compound & symmetry & system & functional & remark & result \\
\hline
gaseous HfF4(NMe3) & - & name: tetrafluoro(trimethylamine)hafnium & B2GP-PLYP-D3(BJ)//ωB97X-D3(BJ) & not checked against measurements; the ion is at best metastable; a dipole-bound anion wouldn't show in this basis & electron affinity (adiabatic) -0.42 eV \\
amorphous In-Ga-Zn oxide (In:Ga:Zn = 1:3:6) & - & O atom (bonded to 1 In, 1 Ga and 1 Zn at 1.85 to 2.12 Å), defect-free, quenched sample 3 & HSE06 on r2SCAN geometries & such values missed their lab check; a learned potential made the glass & ¹⁷O quadrupolar coupling constant C_Q 5.91 MHz \\
K + Sb system (two neutral atoms in free space) & - & lowest-energy state found, with respect to the isolated atoms & scalar-relativistic LDA & not checked against measurements & two-body interaction energy at 1.2 Å separation 76.75 eV; two-body interaction energy at 1.3 Å separation 52.15 eV; two-body interaction energy at 1.4 Å separation 35.26 eV; two-body interaction energy at 1.5 Å separation 23.80 eV; two-body interaction energy at 1.6 Å separation 16.05 eV; two-body interaction energy at 1.8 Å separation 7.277 eV \\
addition reaction MoO$_{2}$Cl$_{2}$ + SiH$_{2}$Cl$_{2}$ → MoO(SiH$_{2}$ClO)Cl$_{3}$ in the gas phase & - & - & transition-state theory with Eckart tunneling on PBE0-D3(BJ)//ωB97X-D3(BJ) & not checked against measurements; may be far slower at low pressure & log₁₀[k$_{∞}$(100 °C)/(cm³ molec⁻¹ s⁻¹)] -25.0; log₁₀[k$_{∞}$(200 °C)/(cm³ molec⁻¹ s⁻¹)] -23.0; log₁₀[k$_{∞}$(300 °C)/(cm³ molec⁻¹ s⁻¹)] -21.6; log₁₀[k$_{∞}$(400 °C)/(cm³ molec⁻¹ s⁻¹)] -20.6 \\
a-InGaZnO (In:Ga:Zn = 1:1:2) & - & O atom (neighbours Ga at 1.80 Å (which has 4 O), Zn at 1.91 Å (4 O), Zn at 1.95 Å (4 O)), pristine, quenched model 4, 1 eV broadening, energies calibrated against the measured ZnO peak & r2SCAN with a full core hole & not checked against measurements; a learned potential made the glass & O K-edge absorption intensity at the top of peak 1 of 2 (as a cross section) 1.05 Mb; oxygen K-edge photoabsorption cross section at peak 2 of 2 1.00 Mb \\
diamond cubic Si & Fd-3m & tin–vacancy pair (V$_\text{Si}$–Sn$_\text{Si}$), spin magnetic moments of 1 and 0 μB in charge states -1 and -2, respectively & r2SCAN meta-GGA & it has rearranged away from the named sites; one charge would lose its carrier to a band; such values missed their lab check & lattice relaxation energy in charge state -1, starting from the relaxed structure of charge state -2 0.03 eV; Huang–Rhys S of the final charge state -1 after a vertical transition at the geometry of charge state -2 1.0; effective phonon frequency ħΩ for charge state -1 in the -1/-2 configuration coordinate diagram 27 meV; lattice relaxation energy in charge state -2, starting from the relaxed structure of charge state -1 0.03 eV; Huang–Rhys S of the final charge state -2 after a vertical transition at the geometry of charge state -1 1.1; effective phonon frequency ħΩ for charge state -2 in the -1/-2 configuration coordinate diagram 29 meV \\
unsupported 8-cation-layer (101) slab cleaved from ferroelectric o-ZrO$_{2}$ (Pca21) & - & polar axis ∥ c, double-sided HF adsorption at 3 per 37 Å² per face & r2SCAN+rVV10 & not checked against measurements; it may have no barrier to the lower form; only metastable & mean QTAIM charge of the cations in cation plane 1 from the surface at the positive end of the polarization 2.73 e; mean QTAIM charge of the cations in cation plane 2 from the surface at the positive end of the polarization 2.69 e; mean QTAIM charge of the cations in cation plane 3 from the surface at the positive end of the polarization 2.69 e; mean QTAIM charge of the cations in cation plane 4 from the surface at the positive end of the polarization 2.68 e; mean QTAIM charge of the cations in cation plane 5 from the surface at the positive end of the polarization 2.69 e; mean QTAIM charge of the cations in cation plane 6 from the surface at the positive end of the polarization 2.68 e \\
low-density amorphous structure of InGaZnO$_{4}$ at 5.53 grams per cubic centimetre & - & H atom (neighbours In at 1.88 Å (which has 4 O), In at 1.92 Å (5 O), In at 2.45 Å (4 O); nearest O at 2.34 and 2.46 Å) at an O vacancy holding two H (charge 0; as two H on metals; the missing O was bonded to 4 In; nearest metals In at 2.1 Å, In at 2.3 Å, In at 2.3 Å, In at 2.5 Å and Zn at 3.5 Å) & LAK on r2SCAN geometries & such values missed their lab check, which had only other elements; a learned potential made the glass; the structure isn't a minimum in HSE06 & ²H quadrupolar coupling constant (C_Q) 0.041 MHz; electric field gradient asymmetry parameter 0.45 \\
hybrid organosilica glass (SiCOH) with CH$_{2}$ substituted for one in four bridging oxygens (simulation cell Si$_{32}$C$_{16}$O$_{48}$H$_{32}$) & - & reaction Si-O + H2O → Si-OH + H-O of one molecule with one Si-O bond, at the bond with the lowest TS energy found & r2SCAN+rVV10 & barely checked against measurements; the glass is a bond-switching model; probably about 0.2 eV too low, to judge by coupled cluster on molecules & barrier height from the molecule's lowest-energy configuration adjacent to the bond 1.27 eV \\
an isolated pair of neutral I and Re atoms & - & lowest electronic state found, spin-unrestricted & scalar-relativistic PBE0 & unlike r2SCAN's & net number of unpaired electrons at 0.6 Å 2; net number of unpaired electrons at 1.6 Å 4; net number of unpaired electrons at 2.4 Å 4 \\
h-BN & P63/mmc & vacancy of N, at the measured lattice, charge 0, spin 1/2, about Cs symmetry, nucleus: N with 3 B at 1.43 to 1.46 Å, 3.78 Å from the atom with the most spin, mean of 2 alike & HSE06 hybrid DFT & - & ¹⁴N principal hyperfine coupling constant (smallest in magnitude) 2.32 MHz; ¹⁴N A-tensor eigenvalue of intermediate magnitude 2.67 MHz; A(¹⁴N) principal value (largest in magnitude) 5.03 MHz; core polarisation term of the ¹⁴N isotropic HFCC -0.29 MHz \\
the first transition state in the aqueous cleavage of the Si-O bond of Si(OH)3-OSi(OH)3 (a cluster model of SiO2) by OH⁻ & - & 2 further explicit waters, etchant at 1 mol/L, associative path; at this point: Si-O forms and H transfer & B3LYP-D4/C-PCM & - & internuclear distance of the scissile Si–O bond to the leaving group 1.664 Å; imaginary frequency magnitude 564 cm-1; d(Si–O) of the forming bond 1.975 Å; angle between the forming bond and the leaving-group bond 88 ° \\
Ca + Te system (two neutral atoms in free space) & - & lowest-energy state found, with respect to the isolated atoms & scalar-relativistic LDA & not checked against measurements & two-body interaction energy at 0.6 Å separation 1026.0 eV; two-body interaction energy at 0.7 Å separation 607.9 eV; two-body interaction energy at 0.8 Å separation 384.8 eV; two-body interaction energy at 0.9 Å separation 254.9 eV; two-body interaction energy at 1 Å separation 173.4 eV; two-body interaction energy at 1.1 Å separation 118.7 eV \\
CoSi & P2$_{1}$3 & (201) slab, outer planes as cut: Si/Co/Co/Co at depths of 0.0/0.2/0.3/0.8 Å & RPBE//rev-vdW-DF2 & not checked against measurements & surface energy σ (at mid-range chemical potentials) 2.43 J/m² \\
gas-phase reaction ZnCl2(NHMe2) → ZnCl2 + HNMe2 & - & - & ωB97M-V//PBE0-D3(BJ) & not checked against measurements & BDE_298 100.5 kJ mol⁻¹; Δ$_{r}$G (298 K, 1 bar) 60 kJ mol⁻¹; Δ$_{r}$G (500 K, 1 bar) 30 kJ mol⁻¹; Δ$_{r}$G (700 K, 1 bar) 1 kJ mol⁻¹ \\
gas-phase reaction GaF3(NH2Me) → GaF3 + MeNH2 & - & - & a collision-limit estimate on CCSD(T)//PBE0-D3(BJ) & not checked against measurements & log10 of an upper bound on the high-pressure rate constant in s⁻¹ at 200 °C -1.3; log10 of an upper bound on the high-pressure rate constant in s⁻¹ at 300 °C 2.0; log10 of an upper bound on the high-pressure rate constant in s⁻¹ at 400 °C 4.4 \\